With GGA-PBEsol, we obtain for Cu6Zn2Ge [P-1, No. 2] a modulus of elasticity in shear of 37 GPa and an E-modulus of 103 GPa.
Experiment gives Sc2SiO5 (monoclinic C2/c) a thermal conductivity of 7.5 W/(m K) (single crystal, 303 K, undoped). With r²SCAN, we obtain for Sc2SiO5 [C2/c, No. 15] (temperature: 300) a c-axis lattice thermal conductivity at 300 K from the Boltzmann transport equation with r2SCAN of 12.19 W m-1 K-1.
With r²SCAN, we obtain for Fe3Co2 [R-3m, No. 166] a crystallographic density Dx of 8.29 g/cm^3, an E_hull (compound itself excluded from the hull) of 34 meV/atom, an energy of cohesion of 4.84 eV per atom and a density of states at the Fermi energy of 0.42 per eV per atom.
With r2SCAN+rVV10, we obtain for Zn2VN3 [Cmc21, No. 36] a net spin moment of 0.00 μ_B/atom.
Calculations on LuPdSn [P-62m, No. 189] with r²SCAN yield a mean atomic volume of 20.8 A^3/atom.
With r2SCAN+rVV10, we obtain for the (213) surface of Li2CdI4 [I-42m] a surface formation energy of 0.25 J/m².
With anisotropic Eliashberg theory in r2SCAN, we obtain for RhSi [Pnma, No. 62] an anisotropic Eliashberg Tc with the r2SCAN functional (incl. SOC correction, if any) of 0.1 K.
With r²SCAN, we obtain for the (115) face of Ti2GaSi3 [Amm2, No. 38] a surface formation energy of 1.76 J/m².
With HSE, we obtain for AgCuHgGeTe4 [I-4] (temperature: 300) (remark: k-mesh untested) a κph at 300 K along the most thermally conductive direction, from the BTE at the HSE06 level of 1.53 W m-1 K-1, a directionally averaged lattice thermal conductivity κL of the isotopically pure crystal at 300 K from the HSE06 phonon BTE of 1.52 W m-1 K-1, a lattice thermal conductivity along the a axis at 300 K from the Boltzmann transport equation with HSE06 of 1.53 W m-1 K-1, a bb component of the lattice thermal conductivity tensor at 300 K (BTE with HSE06 force constants) of 1.53 W m-1 K-1 and a lattice thermal conductivity along the c axis at 300 K (BTE, HSE06) of 1.46 W m-1 K-1.
With G0W0 from r2SCAN, we obtain for CaTi2O4 [Cmcm] a Fermi-level band narrowing in r2SCAN-based single-shot GW of 6 %, a width of the occupied bands in r²SCAN-based single-shot GW of 1.90 eV and a G0W0 quasiparticle weight at the Fermi level (r2SCAN starting point) of 0.528.
With r²SCAN, we obtain for Al2(SeO4)3 [R-3, No. 148] a κ_lat along the a axis at 300 K from the phonon Boltzmann equation in r2SCAN of 2.53 W m-1 K-1, a lattice thermal cond. κ_latt ∥ b (T = 300 K, r2SCAN, Boltzmann eq.) of 2.53 W m-1 K-1, a c-axis lattice thermal conductivity at 300 K from the Boltzmann transport equation with r2SCAN of 2.06 W m-1 K-1, a κ-weighted median phonon MFP (r2SCAN, BTE, 300 K) of 24.8 nm, an isotopically pure average lattice thermal conductivity at 300 K (r2SCAN, BTE) of 2.38 W m-1 K-1 and a τ_4ph⁻¹/τ_tot⁻¹ for heat-carrying modes (r2SCAN-BTE, T = 300 K) of 20.0 %.
With r²SCAN, we obtain for NbPt6Ga [Fm-3m, No. 225] a net spin moment of 0.00 μ_B/atom.
As measured, CsReO4 (orthorhombic H0_4, Pnma) has a density of 4.99 g/cm³. Calculations on tetragonal CsReO4 [I41/a, No. 88] with r²SCAN yield a crystallographic density Dx of 4.95 g/cm^3, an E_hull (compound itself excluded from the hull) of -200 meV/atom and an energy of cohesion of 5.32 eV per atom.
Calculations on RbSnS3 [P-1, No. 2] with r2SCAN+rVV10 yield a calculated minimum direct band gap of 2.07 eV.
Calculations on La2Zr2O5Se2 [I4/mmm, No. 139] with r2SCAN with independent particles and HSE06's gap, where absorption reaches 1 per μm (remark: 0.48 eV above the gap) yield an absorption onset (α = 1 μm⁻¹) of 3.25 eV.
Calculations on CuPt-ordered Ga2AsP [R3m] with HSE06+D3 (remark: without LO-TO splitting) yield a maximum zone-center phonon frequency (no LO-TO splitting) of 375 cm^-1.
With r²SCAN, we obtain for Tl2MgSnS4 [I-42m, No. 121] a net spin moment of 0.00 μ_B/atom.
With r²SCAN, we obtain for RhAl2Si2 [C2/m, No. 12] a blueshift of the highest-frequency Raman-active mode under 1% linear compression of 19.8 cm^-1.
Calculations on Y6TeO12 [R-3, No. 148] with r²SCAN yield a lattice contribution to the thermal conductivity at 300 K, maximized over direction (Boltzmann equation, r2SCAN functional) of 7.58 W m-1 K-1.
With the Boltzmann equation for a metal (on r2SCAN's electron-phonon coupling, with PBEsol's spin-orbit correction), we obtain for Sc6Sb5Te [P4/mmm, No. 123] (spin-orbit: if heavy) a phonon-limited electrical resistivity at 300 K (r2SCAN, including any spin-orbit correction) of 27.19 uOhm cm, an electron-phonon resistivity at 300 K along the direction of highest conductivity of 27.09 uOhm cm, a ρ_max/ρ_min over crystal directions of 1.01, a r2SCAN electron mean free path at 300 K, including any spin-orbit correction of 14.0 nm, a Drude relaxation time at 300 K (r2SCAN, with any spin-orbit correction) of 22.6 fs and a ρ(300 K) for 8 nm × 8 nm wire (r2SCAN, SOC-corrected where applicable) of 53.8 uOhm cm.
With r2SCAN's bands fitted to HSE06's (with spin-orbit coupling), we obtain for ScInTe3 [R3m, No. 160] (temperature: 600, bands: hse06, carriers: electrons, doping: 19) an input bandgap (HSE06+SOC) of 0.90 eV.
Calculations on Al2(CN2)3 [R-3c, No. 167] (temperature: 300, mass of: Al, mass: 114.8) with Boltzmann equation in r2SCAN, with Al's mass set to 114.8 yield an average lattice thermal conductivity at 300 K (BTE, r2SCAN) with the atomic mass of one element changed of 10.97 W m-1 K-1, a direction-averaged κL at 300 K without isotope scattering (r2SCAN phonon BTE, modified atomic mass for one element) of 10.98 W m-1 K-1, an average frequency-normalised phonon broadening at 300 K from Boltzmann transport in r2SCAN with a modified mass for one element of 1.73 %, a coherence fraction κC/(κP + κC) at 300 K from r2SCAN BTE calculations with one element's mass modified of 4.77 %, a four-phonon scattering fraction for heat-carrying modes at 300 K from the Boltzmann transport equation with r2SCAN and an altered atomic mass for one element of 11.6 % and a Λ50 at 300 K (phonon BTE, r2SCAN, mass of one element changed) of 50.8 nm.
Calculations on LaNbO3(TeO3) [P-1, No. 2] with HSE06, of the electrons alone, at long wavelengths yield a birefringence of 0.131 and a refractive index (RI) of 2.036.
With r²SCAN, we obtain for the (211) surface of Nb3Mo [Fm-3m] a work function Φ of 3.80 eV.